Simulation summary

When tetragonal PtMoTiHf (space group P4mm) is calculated with PBEsol, the density of states N(E) averaged over approximately E_F ± 0.2 eV is 0.698 states/eV per atom, the mean magnitude of the group velocity on the Fermi surface is 3.557 10⁵ m/s, the G_Hill is 67.89 GPa, the Young's modulus E in the Hill approximation is 182.3 GPa, the second-order elastic constant C11 is 288.8 GPa and the second-order elastic constant C12 is 157.4 GPa.
When Sn7Si (space group R3m) (-0.75% biaxial strain in the (11-20) plane) is calculated with optB88-vdW, the density of states N(E) averaged over approximately E_F ± 0.2 eV is 0.079 states/eV per atom.